trigonal CsRbTeF6 (space group P3) by HSE -> computed largest E_g near the Fermi energy 6.275 eV, computed occupied-unoccupied gap 6.275 eV
cubic MgZrIrAl (space group F-43m), Ga substituting for Al, 25% Ga by HSE -> computed largest E_g near the Fermi energy 1.396 eV, computed occupied-unoccupied gap 1.396 eV
ScGaAlN3 (space group Cmc21), neutral Sc vacancy, 24-atom cell by mBEEF -> computed largest E_g near the Fermi energy 2.197 eV, computed occupied-unoccupied gap 0.054 eV
rhombohedral Y7FeI12 (space group R-3) by HSE -> computed largest E_g near the Fermi energy 0.380 eV, computed occupied-unoccupied gap 0.380 eV, maximum site-projected spin moment 1.759 Bohr magnetons